HfO2 (hafnium oxide) (No. 29), substitutional fluorine impurity at the oxygen site next to a substitutional scandium impurity at the hafnium site, charge +1, spin 1/2, on the O site with 3 Hf at a mean 2.10 Å, about C1 symmetry, nucleus: Sc with 6 O at 2.08 to 2.27 Å and 1 F at 2.15 Å, part of the defect, 2.27 Å from the atom with the most spin | HSE (remark: transition-metal guests' couplings missed their lab check; a lower, rearranged state exists; the electron may be partly the host's own) | ⁴⁵Sc HFC principal component Aii (smallest by absolute value): -6.93 MHz | intermediate-magnitude principal value of the ⁴⁵Sc hyperfine tensor: -9.21 MHz | largest-magnitude principal ⁴⁵Sc HFCC: -9.83 MHz | core-polarization contribution to the ⁴⁵Sc isotropic hyperfine coupling constant: 1.01 MHz
diamond (carbon), scandium substitutional, charge 0, spin 1/2, about Cs symmetry, nucleus: Sc with 12 C at 1.86 to 2.64 Å, part of the defect, 1.86 Å from the atom with the most spin | HSE (remark: transition-metal guests' couplings missed their lab check; the orbital term is left out, and may be large) | ⁴⁵Sc HFC principal component Aii (smallest by absolute value): -64.9 MHz | intermediate-magnitude principal value of the ⁴⁵Sc hyperfine tensor: -91.5 MHz | largest-magnitude principal ⁴⁵Sc HFCC: 120 MHz | core-polarization contribution to the ⁴⁵Sc isotropic hyperfine coupling constant: -24.8 MHz